First-principles data

## Ta2NbPO10 (Pmm2)
r²SCAN results
remark: doubtful: it includes the strain energy of another functional's geometry
ΔH_f: -2.54 eV per atom